[GGA-PBEsol] Hg-Y compound HgY (Pm-3m): incompressibility = 74 GPa
[BEEF-vdW] Mo-Rh-Al compound MoRh3Al2 (P4/mmm): incompressibility = 211 GPa
[GGA-PBEsol] Rb-Cs-Au-Bi compound RbCsAuBi (Ama2): incompressibility = 13 GPa
[GGA-PBEsol] WMoGe2Si2 (C2/m): incompressibility = 205 GPa
[HSE12s] Ti-Nb-Bi compound Ti2NbBi (P4/mmm): incompressibility = 136 GPa
[PET-OMAD-S+D3(BJ) (machine-learned potential)] ordered Sn0.5Ge0.5Se2 (C2/m) (remark: doubtful: it relaxed to a cell whose proportions differ from the given one's by over 8%): incompressibility = 49 GPa
[MACE-MPA-0 (machine-learned potential)] AgCd2GaSe4 (I-42m): incompressibility = 42 GPa
[GGA-PBEsol] Ca4H5F3 (P-43m): incompressibility = 60 GPa